Computed values

| Compound | Space group | System | Theory | Remark | Formation energy E<sub>f</sub> [eV] |
|---|---|---|---|---|---|
| tetragonal NbWCr<sub>2</sub> | P4/mmm | neutral Vac<sub>W</sub> center, 32-atom cell, μ<sub>i</sub> = μ<sub>i</sub>(pure element) | HSE06 hybrid DFT | doubtful: it includes the strain energy of another functional's geometry | 5.6 |
| Sc8Ta | I4/mmm | neutral H interstitial, 27-atom cell, Ta-rich | rev-vdW-DF2 | doubtful: it includes the strain energy of another functional's geometry | -0.8 |
| TiAu2Sn | P4/mmm | neutral Ti-on-Au antisite, 32-atom cell, from the pure elements | SOGGA11 | doubtful: it includes the strain energy of another functional's geometry | -0.4 |
| rhombohedral GeSi<sub>3</sub>C | R-3m | neutral Ge<sub>Si</sub> center (site 1 of 3), 40-atom cell, μ<sub>i</sub> = μ<sub>i</sub>(pure element) | DFT (PBEsol) | - | 0.2 |
| rhombohedral Mg<sub>3</sub>Y<sub>2</sub>Cu | R-3m | neutral Vac<sub>Cu</sub> center, 24-atom cell, μ<sub>i</sub> = μ<sub>i</sub>(pure element) | r2SCAN meta-GGA | - | 1.2 |
| tetragonal La<sub>4</sub>AgAl | P4/mmm | neutral Vac<sub>La</sub> center (next to 1 Ag, 4 Al and 9 La), 24-atom cell, μ<sub>i</sub> = μ<sub>i</sub>(pure element) | PET-OMat-S (machine-learned potential) | - | 0.9 |
| tetragonal Tl<sub>6</sub>SBr<sub>4</sub> | P4/mnc | neutral Vac<sub>S</sub> center, 44-atom cell, μ<sub>i</sub> = μ<sub>i</sub>(pure element) | DFT-LDA | doubtful: it includes the strain energy of another functional's geometry | 2.6 |
| Mg2Al2Se3Te2 | P-3m1 | neutral Te vacancy, 63-atom cell, from the pure elements | optB88-vdW | doubtful: it includes the strain energy of another functional's geometry | 2.6 |
| tetragonal YHfGe | P4/nmm | neutral Y<sub>Hf</sub> center, 24-atom cell, μ<sub>i</sub> = μ<sub>i</sub>(pure element) | HSE06 hybrid DFT | doubtful: it includes the strain energy of another functional's geometry | 0.5 |
| tetragonal ordered Mg<sub>0.125</sub>Cd<sub>0.75</sub>Zn<sub>0.125</sub>Se | P-42m | neutral Vac<sub>Cd</sub> center (site 1 of 3), 32-atom cell, μ<sub>i</sub> = μ<sub>i</sub>(pure element) | DFT-LDA | doubtful: it includes the strain energy of another functional's geometry | 3.7 |
| hexagonal La<sub>2</sub>RhSi<sub>3</sub> | P6/mmm | neutral Si<sub>Rh</sub> center, 24-atom cell, μ<sub>i</sub> = μ<sub>i</sub>(pure element) | SevenNet-0 (machine-learned potential) | - | 1.4 |
| cubic AuNiSb | F-43m | neutral B<sub>i</sub> center, 24-atom cell, μ<sub>i</sub> = μ<sub>i</sub>(pure element) | HSE06 hybrid DFT | doubtful: it includes the strain energy of another functional's geometry | 1.9 |
| cubic Mn<sub>2</sub>FeAl | F-43m | neutral Al<sub>Mn</sub> center (next to 4 Fe and 4 Mn), 32-atom cell, μ<sub>i</sub> = μ<sub>i</sub>(pure element) | r2SCAN meta-GGA | - | -1.2 |
| monoclinic In<sub>5</sub>GaP<sub>6</sub> | Cm | neutral Vac<sub>In</sub> center (site 3 of 5), 36-atom cell, μ<sub>i</sub> = μ<sub>i</sub>(pure element) | PBEsol+D3(BJ) | doubtful: it includes the strain energy of another functional's geometry | 4.6 |
| orthorhombic ordered Si<sub>0.5</sub>Ge<sub>0.375</sub>Sn<sub>0.125</sub> | Amm2 | neutral Si<sub>Sn</sub> center, 32-atom cell, μ<sub>i</sub> = μ<sub>i</sub>(pure element) | r2SCAN meta-GGA | - | -0.6 |
| orthorhombic Rb<sub>4</sub>Zn<sub>2</sub>PbSn | Amm2 | neutral Sn<sub>i</sub> center, 32-atom cell, μ<sub>i</sub> = μ<sub>i</sub>(pure element) | r2SCAN meta-GGA | doubtful: this method may have relaxed the cell to another structure than the given one | 0.9 |
| tetragonal Rb<sub>2</sub>CuF<sub>5</sub> | P4/mmm | neutral Vac<sub>F</sub> center (5-fold site), 32-atom cell, μ<sub>i</sub> = μ<sub>i</sub>(pure element) | r2SCAN meta-GGA | - | 2.3 |
| tetragonal Rh<sub>4</sub>Cu<sub>5</sub> | I4/mmm | neutral N<sub>i</sub> center, Rh-rich limit, 27-atom supercell | PET-OMat-S (machine-learned potential) | - | 1.1 |
| La9In3N2 | P-3m1 | neutral C interstitial, 28-atom cell, from the pure elements | PET-OMAD-S (machine-learned potential) | - | 0.0 |
| tetragonal Hf<sub>3</sub>Ru<sub>4</sub>Fe | P4/mmm | neutral Vac<sub>Hf</sub> center (8-fold site), 32-atom cell, μ<sub>i</sub> = μ<sub>i</sub>(pure element) | DFT (PBEsol) | - | 5.1 |
| monoclinic ordered AlAs<sub>0.5</sub>Sb<sub>0.5</sub> | Pm | neutral Al<sub>i</sub> center, 24-atom cell, μ<sub>i</sub> = μ<sub>i</sub>(pure element) | r2SCAN meta-GGA | - | 2.9 |
| disodium hexachloropalladate | - | neutral Vac<sub>Na</sub> center in a sheet, 36-atom cell, μ<sub>i</sub> = μ<sub>i</sub>(pure element) | r2SCAN meta-GGA | - | 5.4 |
| hexagonal ordered Sc<sub>5</sub>Sb<sub>1.5</sub>As<sub>1.5</sub> | P-62m | neutral Sb<sub>i</sub> center, 32-atom cell, μ<sub>i</sub> = μ<sub>i</sub>(pure element) | PET-OMAD-S (machine-learned potential) | - | -1.5 |
| YScSb2 | P-3m1 | neutral Sb interstitial, 36-atom cell, from the pure elements | r2SCAN+SOC | doubtful: it includes the strain energy of another functional's geometry | 2.6 |
| monoclinic ordered Hf<sub>0.5</sub>Zr<sub>0.25</sub>Ti<sub>0.25</sub>O<sub>2</sub> | Pm | neutral Zr<sub>Hf</sub> center (site 2 of 2), 24-atom cell, μ<sub>i</sub> = μ<sub>i</sub>(pure element) | MACE-MPA-0+D3(BJ) (machine-learned potential) | - | 0.6 |
| Sr4HfO6 | R-3c | neutral Hf vacancy, 44-atom cell, from the pure elements | PET-OMat-S (machine-learned potential) | - | 13.7 |
| YZnGa5 | P4/mmm | neutral Zn vacancy, 28-atom cell, from the pure elements | DFT (PBEsol) | - | 0.0 |
| hexagonal KCuS | P6<sub>3</sub>/mmc | neutral Vac<sub>Cu</sub> center, 24-atom cell, μ<sub>i</sub> = μ<sub>i</sub>(pure element) | DFT-LDA | doubtful: it includes the strain energy of another functional's geometry | 0.2 |
| V14MoIr | P4/mmm | neutral V vacancy (site 2 of 5), 32-atom cell, from the pure elements | r2SCAN meta-GGA | - | 2.4 |
| monoclinic LaAg<sub>4</sub>Zn<sub>8</sub> | C2/m | neutral Vac<sub>Ag</sub> center (site 1 of 2), 26-atom cell, μ<sub>i</sub> = μ<sub>i</sub>(pure element) | HSE06 hybrid DFT | doubtful: it includes the strain energy of another functional's geometry | 0.6 |
| tetragonal Mg<sub>2</sub>PdBi | P4/mmm | neutral Vac<sub>Pd</sub> center, 32-atom cell, μ<sub>i</sub> = μ<sub>i</sub>(pure element) | r2SCAN meta-GGA | - | 1.5 |
| triclinic ordered La<sub>3</sub>GeTe<sub>1.5</sub>S<sub>0.5</sub> | P-1 | neutral Vac<sub>La</sub> center (next to 3 Ge and 3 Te), 36-atom cell, μ<sub>i</sub> = μ<sub>i</sub>(pure element) | r2SCAN meta-GGA | - | 4.2 |